InAl7N8 (Cm), Ag on Al's site, an ordered alloy, on the 2a site with 4 N neighbours at a mean 1.91 Å
functional: r²SCAN
remark: this charge state isn't settled
Ag–N nearest-neighbour bond length for charge +1: 2.15 Å
Ag off-site displacement, q = +1: 0.03 Å
Ag–N nearest-neighbour bond length for charge 0: 2.17 Å
Ag off-site displacement, q = 0: 0.01 Å

α-Si3N4 (P31c), Ag on Si's site, on the 6c site with 4 N neighbours at a mean 1.74 Å
functional: HSE06
Ag–N nearest-neighbour bond length for charge +1: 1.94 Å
Ag off-site displacement, q = +1: 0.25 Å
Ag–N nearest-neighbour bond length for charge 0: 1.96 Å
Ag off-site displacement, q = 0: 0.30 Å
Ag–N nearest-neighbour bond length for charge -1: 1.96 Å
Ag off-site displacement, q = -1: 0.24 Å

ScAl7N8 (#8), substitutional Ag on the Sc site (Ag_Sc), an ordered alloy
functional: DD-RSH-CAM
Ag–N nearest-neighbour bond length for charge -1: 2.15 Å
Ag off-site displacement, q = -1: 0.12 Å
Ag–N nearest-neighbour bond length for charge -2: 2.21 Å
Ag off-site displacement, q = -2: 0.17 Å

wurtzite GaN (P63mc), Ag on Ga's site
functional: r²SCAN
Ag–N nearest-neighbour bond length for charge +1: 2.12 Å
Ag off-site displacement, q = +1: 0.02 Å
Ag–N nearest-neighbour bond length for charge 0: 2.15 Å
Ag off-site displacement, q = 0: 0.04 Å
Ag–N nearest-neighbour bond length for charge -1: 2.14 Å
Ag off-site displacement, q = -1: 0.06 Å

Si2ON2 (#36), substitutional Ag on the Si site (Ag_Si)
functional: r²SCAN
Ag–N nearest-neighbour bond length for charge -2: 2.01 Å
Ag off-site displacement, q = -2: 0.54 Å
Ag–O nearest-neighbour bond length for charge -3: 2.06 Å
Ag off-site displacement, q = -3: 0.77 Å